Ti3WC4 [R-3m], (01-18) surface, slab: large
functional: learned potential, on a structure that it relaxed and DFT didn't
adsorption energy of H by a learned potential, on a structure that it relaxed and DFT didn't: -0.23 eV
adsorption energy of N by a learned potential, on a structure that it relaxed and DFT didn't: 0.23 eV
adsorption energy of H less that of N by a learned potential, on a structure that it relaxed and DFT didn't: -0.46 eV